DFT results

hydrogen-passivated Ge(100)-2×1 surface with one hydrogen atom on each dimer atom, etch step (*Ge)GeH3 + *Ge-H → *Ge + *Ge + GeH4(g) (GeH4 leaving, with a neighbour's H; once the site has reacted with 2 H2), 1.28 nm² cell; r2SCAN+rVV10 (remark: not checked against measurements; the atom is taken from another neighbour than the equation's); reaction energy (to the separated products, at the best site found): 1.33 eV
reaction Al(hfac)Cl* → Al(hfac)* + Cl* on Al/Cu-terminated η2-CuAl(001) (axes b < c < a), hfac: hexafluoroacetylacetonate; optB88-vdW//rev-vdW-DF2 (remark: this method puts whole depositions too far uphill); ΔEr (each adsorbed species calculated separately): 0.50 eV
the reaction Ru(acac)(CO)* → Ru(acac)* + CO* on Al/Ru-terminated RuAl(110), acac: acetylacetonate; rev-vdW-DF2 (remark: this method puts whole depositions too far uphill); ΔEr (each adsorbed species calculated separately): -0.03 eV
the reaction SiH4* → SiH3* + H* on Si-terminated NbSi2(10-12) precovered with 6.5 Br per nm², 1.53 nm² cell; rev-vdW-DF2 (remark: not checked against measurements; the surface itself rearranges); ΔEr (each adsorbed species calculated separately): -0.24 eV